Simulation summary

Compound	Symmetry	Functional	Mean atomic volume [Å3/atom]
GeSi₃C₄	I4̄2m	DFT (r2SCAN)	10.7